crystal, symmetry, system, theory, DOS within ~0.4 eV of EF [states/eV per atom]
BaMg2AuSi, I4mm, "Zn on the Au site, on 1 of 5 sublattice sites", AM05, 0.420